Simulation summary

When an O vacancy with added N near the interface of amorphous HfO2 on amorphous InGaZn4O7 (0.9 Å into the amorphous InGaZn4O7 from interface 2) is calculated with r2SCAN (remark: one site in one model; shallow levels aren't counted; includes a wider rearrangement of the stack), the equilibrium trap charge state with E_F at E_v of a-InGaZn4O7 is 4 e and the thermodynamically stable charge state for E_F at the a-InGaZn4O7 CBM is -1 e.
We ran HISS on an O vacancy with added N near the interface of amorphous Al2O3 on amorphous InGaZn4O7 (0.4 Å into the amorphous Al2O3 from interface 2) (remark: one site in one model; shallow levels aren't counted) and found that its equilibrium trap charge state with E_F at E_v of a-InGaZn4O7 is 1 e and its thermodynamically stable charge state for E_F at the a-InGaZn4O7 CBM is -1 e.